When BiAgF$_4$ (space group R$\bar{3}$m, #166) is calculated with PBE+D3, the bulk modulus K is 67 GPa.
When W3MoGeSi7 (space group Imm2) (-1.2% biaxial strain in the (001) plane) is calculated with GGA-PBEsol, the electronic density of states near the Fermi level (within about 0.4 eV) is 0.145 states/eV per atom, the strain energy is 6.616 meV atom⁻¹ and the average in-plane stress (σ$_{xx}$ + σ$_{yy}$)/2 (tensile > 0) is -6.437 GPa.
We ran GGA-PBEsol on FeLi$_2$O$_3$ (space group C2/m, #12) and found that its minimum distance from Li to its nearest neighbors is 1.978 Å and its maximum first-shell bond length around lithium is 2.140 Å.
When Mg$_4$Te$_3$Se (space group P$\bar{4}$3m, #215) is calculated with PET-OMat-S+D3(BJ) (machine-learned potential), the longitudinal wave velocity of the polycrystalline aggregate is 3.840 km s⁻¹, the polycrystalline transverse sound velocity is 1.712 km s⁻¹ and the Debye temperature (elastic) is 182.9 K.
When NbRuO$_4$ (space group Cmmm, #65) is calculated with TPSS, the electronic density of states near the Fermi level (within about 0.2 eV) is 0.646 states/eV per atom.
When VO (space group I4/mmm) (at 4 GPa) is calculated with rSCAN, the magnetic moment per atom is 0.00 μB/atom.
We ran GGA-PBE on alpha-NaMnO2 (space group C2/m) (remark: not the ground state) and found that its bulk modulus K is 82 GPa.
When BAlNSb (space group R3m, #160) (pressurized to 4 GPa) is calculated with PET-OMat-S (machine-learned potential), the V/N is 13.4 Å³ per atom.